Computed values

When a surface Ti atom (bonded to 5 N, and to Si of the adsorbate; 0.1 Å below the adsorbate-free surface's top heavy atom; one of 2 alike) beside the adsorbed product of the step SiCl3* → SiCl2* + Cl* (earlier: Si2Cl6 dissociates at its bond to SiCl3; SiCl3 = trichlorosilyl) on bare, unpassivated (100) TiN (surface concentration Γ = 0.86 nm⁻²) is calculated with r2SCAN ΔSCF on r2SCAN+rVV10 geometries (remark: its lab check passed, but had no case like this; the program warned about the relaxation's electronic state; the product may have lower forms), the Ti 2p3/2 BE shift from the substrate signal is -0.06 eV, the initial-state contribution to the Ti 2p3/2 core-level shift relative to the substrate peak is -0.13 eV and the core-hole screening contribution to the Ti 2p3/2 BE shift relative to the substrate signal is 0.07 eV.
We ran r2SCAN ΔSCF on r2SCAN+rVV10 geometries on a surface Ti atom (bonded to 5 O and Cl; 2.7 Å below the adsorbate-free surface's top heavy atom) beside reacted F2 (split into 2 × F (on Ti)) on chlorinated rutile TiO2(110), with 2.6 terminal Cl and 2.6 bridging Cl per nm² (surface concentration Γ = 0.87 nm⁻²) (remark: its lab check passed, but had no case like this; the substrate's Ti line converged slowly; other products may be lower; less sure, as electrons probably drifted into a level that the hole pulls down; less sure for a transition metal in a compound) and found that its Ti 2p3/2 BE shift from the substrate signal is -0.20 eV and its core-hole screening contribution to the Ti 2p3/2 BE shift relative to the substrate signal is 0.12 eV.